Computed values

* HgPbSSe [P3m1, #156]: HSE06 theoretical Eg 1.1 eV
* AlGaAsSb [Pmm2, #25]: PBE+D3(BJ) theoretical occupied-unoccupied gap 0.159 eV